Computed values

formula & symmetry & case & method & remark & a$_{iso}$(⁶⁷Zn) [MHz] & Zn-67 anisotropic HFCC A$_{dip}$ (A∥ = A$_{iso}$ + 2A_dip) [MHz] \\
\hline
ZnO & - & vacancy–S complex ($\mathrm{v_{O}}$–$\mathrm{S_{O}}$), charge +1, spin 1/2, about Cs symmetry, nucleus: Zn with 2 O at 1.93 Å and 1 S at 2.24 Å, with the most spin & r²SCAN on HSE06 geometries & this charge is never the stable one; the isotropic part lacks core polarization & 96.3 & 8.02 \\
monoclinic InGaZnO$_{4}$ & P2/m & N at an interstitial site, Ga and Zn ordered in rows, charge 0, spin 1/2, about Cs symmetry, nucleus: Zn with 4 O at 1.96 to 1.99 Å, 3.22 Å from the atom with the most spin, mean of 2 alike & PBEsol on HSE06 geometries & the isotropic part lacks core polarization & -0.11 & 0.17 \\
monoclinic Ga$_{2}$O$_{3}$ & - & Zn–S complex ($\mathrm{Zn_{Ga}}$–$\mathrm{S_{O}}$), charge 0, spin 1/2, on the Ga site with 4 O at a mean 1.84 Å and the O site with 3 Ga at a mean 1.91 Å, about Cs symmetry, nucleus: Zn with 3 O at 1.87 to 1.89 Å and 1 S at 2.31 Å, part of the defect, 2.31 Å from the atom with the most spin & PBEsol on HSE06 geometries & this charge is never the stable one; the isotropic part lacks core polarization & -11.5 & 3.62 \\
bixbyite In$_{2}$O$_{3}$ & Ia$\bar{3}$ & F–Zn complex ($\mathrm{F_{i}}$–$\mathrm{Zn_{In}}$), charge -1, spin 1/2, on the In site with 6 O at a mean 2.18 Å, about C1 symmetry, nucleus: Zn with 6 O at 2.01 to 2.28 Å, part of the defect, 2.01 Å from the atom with the most spin & r²SCAN on HSE06 geometries & the isotropic part lacks core polarization & -19.5 & 1.59 \\